| formula | symmetry | theory | result |
|---|---|---|---|
| Al7 La3 Ni2 | R-3m, #166 | r2SCAN | Vzz(Ni) 0.58 ×10²¹ V/m²; quadrupole asymmetry parameter for nickel 0.00; Ni NQCC (absolute value) 2.26 MHz; max. NQR freq. (Ni) 1.13 MHz |
| Ag1 Ba3 F7 | Cmcm, #63 | r2SCAN | Vzz(Ag) 4.46 ×10²¹ V/m²; quadrupole asymmetry parameter for silver 0.75 |
| Au1 Ru1 Sc2 | P4/mmm, #123 | r2SCAN | Vzz(Sc) 0.48 ×10²¹ V/m²; quadrupole asymmetry parameter for scandium 0.00; Sc NQCC (absolute value) 2.53 MHz; max. NQR freq. (Sc) 0.542 MHz; Vzz(Ru) 7.77 ×10²¹ V/m²; quadrupole asymmetry parameter for ruthenium 0.00 |
| Ag2 Ba3 In4 | C2/m, #12 | r2SCAN | Vzz(Ag) 8.63 ×10²¹ V/m²; quadrupole asymmetry parameter for silver 0.15 |
| MgAl2 | Fd-3m | r2SCAN | Vzz(Mg) 0.00 ×10²¹ V/m²; Vzz(Al) -0.85 ×10²¹ V/m²; quadrupole asymmetry parameter for aluminum 0.00; Al NQCC (absolute value) 3.00 MHz; max. NQR freq. (Al) 0.899 MHz |
| Au9 Sr1 Zn3 | C2/m, #12 | r2SCAN | Vzz(Sr) -0.60 ×10²¹ V/m²; quadrupole asymmetry parameter for strontium 0.35; Sr NQCC (absolute value) 4.45 MHz; max. NQR freq. (Sr) 0.735 MHz |
| C₁₅H₁₁CrNO₃ | P-1, #2 | r²SCAN+rVV10 | Vzz(N) -8.13 ×10²¹ V/m²; quadrupole asymmetry parameter for nitrogen 0.30; N NQCC (absolute value) 4.02 MHz; max. NQR freq. (N) 3.31 MHz; Vzz(Cr) 3.88 ×10²¹ V/m²; quadrupole asymmetry parameter for chromium 0.03 |
| Bi1 Ca1 Y1 | I4/mmm, #139 | r²SCAN+rVV10 | Vzz(Bi) -4.63 ×10²¹ V/m²; quadrupole asymmetry parameter for bismuth 0.00; Bi NQCC (absolute value) 47.2 MHz; max. NQR freq. (Bi) 7.87 MHz |